Ni3Si (trinickel silicide) (Pm-3m, No. 221), He at a vacancy trap on the Si sublattice by RPBE on rescaled r2SCAN geometries (remark: not checked against measurements) -> log10 of the vacancy concentration per host atom required to trap 50% of the He at 100 °C -46.1, log10 of the vacancy concentration per host atom required to trap 50% of the He at 400 °C -25.6, log10 of the vacancy concentration per host atom required to trap 50% of the He at 800 °C -16.1
HfN (hafnium(III) nitride) (Fm-3m, No. 225), He at a vacancy trap on the Hf sublattice by r2SCAN+rVV10 on rescaled r2SCAN geometries (remark: not checked against measurements) -> log10 of the vacancy concentration per host atom required to trap 50% of the He at 100 °C -50.3, log10 of the vacancy concentration per host atom required to trap 50% of the He at 400 °C -28.1, log10 of the vacancy concentration per host atom required to trap 50% of the He at 800 °C -17.8